According to r2SCAN, decohesion at a (001) layer of hafnium atoms substituting for molybdenum in MoSi<sub>2</sub> in I4/mmm (C11b structure, 2.44 Hf per nm² or 1 per 4 primitive cells of the plane, charge-neutral cell, cleaved between atomic planes 1.33 Å apart, Si-terminated on both sides) (remark: not checked against measurements) has a change in the work of rigid separation from the pure host value, per hafnium atom of -0.70 eV, an ideal cleavage strength (rigid separation) of 33.7 GPa and a change in peak cohesive stress (σ<sub>max</sub> − σ<sub>max</sub>,pure)/σ<sub>max</sub>,pure of -4.8 %.

According to r2SCAN+rVV10 with HSE06 band edges, a gallium atom occupying an antimony lattice site (Ga<sub>Sb</sub>) in stibnite Sb<sub>2</sub>S<sub>3</sub> in Pnma (at the 4c position, 5 × S at ⟨d⟩ = 2.70 Å, under the growth limit most favourable to the dopant (Δμ_Ga = -1.25 eV, Δμ_Sb = 0 eV, zero = pure element)) (remark: not checked against measurements) has a formation energy (charge 0, Fermi level at VBM) of 0.78 eV and a defect formation enthalpy with the Fermi energy at midgap of 0.78 eV.

At the binary-encounter-Bethe (BEB) theory on G0W0 levels//ωB97X-D3(BJ) level, gaseous Ga(iPr)2 (name: diisopropylgallium) (remark: not checked against measurements) shows a Maxwell-averaged electron ionisation rate coefficient ⟨σv⟩ at T<sub>e</sub> = 2 eV of 1.1e-15 m³/s, a Maxwell-averaged electron ionisation rate coefficient ⟨σv⟩ at T<sub>e</sub> = 3 eV of 6.3e-15 m³/s, a Maxwell-averaged electron ionisation rate coefficient ⟨σv⟩ at T<sub>e</sub> = 5 eV of 3.4e-14 m³/s and a Maxwell-averaged electron ionisation rate coefficient ⟨σv⟩ at T<sub>e</sub> = 10 eV of 1.6e-13 m³/s.

According to B2GP-PLYP-D3(BJ)//ωB97X-D3(BJ), the gas-phase dissociative ionization e⁻ + Ni(vtms)(CO)3 → Ni(vtms)(CO)2⁺ + CO + 2 e⁻ (vtms: vinyltrimethylsilane) (remark: not checked against measurements; the double hybrid and the other functionals disagree) has an E<sub>th</sub> (thermochemical, 0 K) of 10.18 eV.

At the r2SCAN on r2SCAN+rVV10 geometries level, the reaction Si-O + CH3OH → Si-OCH3 + H-O of one molecule with one Si-O bond in low-k organosilicate glass (SiCOH) with a 1:3 CH3:Si ratio (Si<sub>30</sub>C<sub>10</sub>O<sub>55</sub>H<sub>30</sub> supercell) (single typical site: bond length 1.64 Å, Si under attack with 3 O and 1 C neighbors, departing O with 2 Si neighbors and a bond angle of 132°) (remark: barely checked against measurements; the glass is a bond-switching model; probably about 0.2 eV too low, to judge by coupled cluster on molecules) shows a transition state energy E<sub>TS</sub> (referenced to the free gas and pristine glass) of 1.49 eV and an E<sub>TS</sub> − E(lowest state of the molecule beside the bond) of 1.70 eV.

At the rev-vdW-DF2 level, CH<sub>3</sub>CHCH<sub>2</sub> on CO/Ir(211) at a precoverage of 7.3 CO/nm² (periodic surface cell of 1.09 square nanometres) (remark: the layer rearranges into a higher form than its reference, and a lower one may exist; the layer has a lower arrangement that the search missed) shows a Bader charge on the adsorbate (net) of 0.00 e, an adsorption-induced work function change of -0.42 eV and a top harmonic vibrational frequency of the adsorbed species of 3062 cm⁻¹.

According to rev-vdW-DF2, adsorbed Ru(EtCp)2 on an adsorbate-free Pd(111) surface (molecularly adsorbed at 0.95 per nm²) (remark: the same calculation in r2SCAN+rVV10 missed its lab check; partly dissociated, with a bond stretched by over 18%) has an adsorption energy, defined as E(adsorbate/surface) − E(surface) − E(free adsorbate) of -1.47 eV.

At the rev-vdW-DF2 level, the band of the N-H stretch of hydrogen-bonded NH2 bonded to Hf and Si (one mode per cell) at the reacting site after the step N-H* + HfCl4 → N-HfCl3* + HCl on β-Si<sub>3</sub>N<sub>4</sub>(0001) covered with NH<sub>2</sub> (6.0 nm⁻²) and NH (6.0 nm⁻²) (slab model with a cell area of 1.5 nm²) (remark: the product may have lower forms) shows a bond length averaged over the stretching bonds of 1.036 angstrom.